RbNa5P2 (space group Immm, No. 71) by r2SCAN+rVV10 => electron density of states mass 0.13 m_e, effective density of conduction states at 300 K 1.2e+18 per cm³, distance to the next conduction band 1.18 eV, hole mass 1.1 m_e, hole density of states mass 3.3 m_e, effective density of valence states at 300 K 1.5e+20 per cm³
NaSr2UF8 (space group I4/mmm, No. 139) by r2SCAN+U => electron density of states mass 0.33 m_e, effective density of conduction states at 300 K 4.8e+18 per cm³, distance to the next conduction band of its spin 0.66 eV, distance to the conduction bottom of the other spin 0.11 eV, hole density of states mass 48 m_e, effective density of valence states at 300 K 8.4e+21 per cm³
K2Se2S (space group Cmc2_1, No. 36) by r2SCAN+rVV10 => electron density of states mass 0.85 m_e, effective density of conduction states at 300 K 1.9e+19 per cm³, distance to the next conduction band 1.28 eV, hole mass 2.7 m_e, hole density of states mass 4.9 m_e, effective density of valence states at 300 K 2.7e+20 per cm³
β-LiUO2(AsO4) (space group P-1, No. 2) by r²SCAN => electron density of states mass 30 m_e, effective density of conduction states at 300 K 4e+21 per cm³, distance to the next conduction band 0.03 eV, hole mass 14 m_e, hole density of states mass 11 m_e, effective density of valence states at 300 K 9.4e+20 per cm³